Simulation summary

formula & system & theory & remark & result \\
\hline
non-crystalline Si2N2O with functional groups at areal densities of 1.7 nm⁻² (NH2), 3.4 nm⁻² (OH) and 3.4 nm⁻² (NH) & etch step (*N)(*O)2Si(OH) + H2O(g) + H2O(g) → (*O)2Si(OH)2 + *NH + H2O(g) (H2O breaking the Si-N back bond, with a second H2O as the proton's relay), scission of the 1.71 Å bond at the Si with starting bonds Si-O 1.62, 1.63, 1.63 Å and Si-N 1.71 Å, in-plane cell area 1.18 nm² & r²SCAN+rVV10 & its edge-sharing tetrahedra may be unusually reactive; one patch of a glass that a learned potential made; one site of one small amorphous model; the surface is metastable, as it has a lower form & bond length d_Si–O in the product for the bond formed in the reaction 1.65 Å; bond length d_N–H in the product for the bond formed in the reaction 1.01 Å \\
amorphous In-Ga-Zn-O (In:Ga:Zn = 1:3:6) & Zn atom (bonded to 4 O; 2.27 Å from the defect) at interstitial H (charge -1; as a hydroxyl; nearest metals Zn at 2.3 Å, Zn at 2.4 Å, Ga at 2.6 Å, Zn at 2.6 Å and In at 3.0 Å) & DFT (r2SCAN) & such values missed their lab check; a learned potential made the glass; metals trap two of the electrons, and in HSE06 such forms are almost never as stable as charge +1; includes a lasting rearrangement of the glass & ⁶⁷Zn quadrupole coupling constant (C_Q) -27.0 MHz; EFG asymmetry parameter η 0.68 \\